Simulation summary

We ran r²SCAN+rVV10 on a rhombohedral neodymium aluminate (01-12)/tetragonal bismuth oxychloride (001) junction and found that its shortest distance across is 2.97 Å. We ran r²SCAN with HSE06 band edges on a film of lithium on In2AsP(001) (remark: this method failed a lab check: a barrier's change between two contacts on one III–V crystal; this method failed a lab check: a barrier's change between two nitrides or other such compounds on Si or Ge) and found that its electron barrier is -0.652 eV and its hole barrier is 1.40 eV. When an orthorhombic calcium sulfate (100)/rhombohedral Ge4As2Te7(0001) junction is calculated with r²SCAN+rVV10, the work of separation is 0.247 J/m², the shortest distance across is 3.24 Å and the interface dipole is 0.0672 eV. When cubic silver oxide (110) deposited on orthorhombic antimony selenide (100) is calculated with r²SCAN+rVV10 with HSE06 band edges, the valence offset (film less substrate) is -0.426 eV and the conduction offset (film less substrate) is -0.736 eV. We ran r²SCAN+rVV10 on Fm-3m ZrC(100) on Fm-3m Cu(100) and found that its work of separation is 2.49 J/m², its shortest distance across is 2.02 Å and its contact potential is -0.469 eV. When Fm-3m Pt(111) on Pnma Pd3B(010) is calculated with r²SCAN+rVV10, the work of separation is 3.11 J/m², the shortest distance across is 2.62 Å and the contact potential is 1.47 eV. When a hexagonal ruthenium(10-11)/cubic zinc sulfide (110) junction is calculated with r²SCAN+rVV10, the shortest distance across is 2.25 Å and the interface dipole is 0.744 eV. When Fm-3m PbTe(110) on Fm-3m Na2S(110), fit 2 is calculated with r²SCAN+rVV10 with HSE06 band edges, the valence offset (film less substrate) is 1.84 eV and the conduction offset (film less substrate) is -1.36 eV.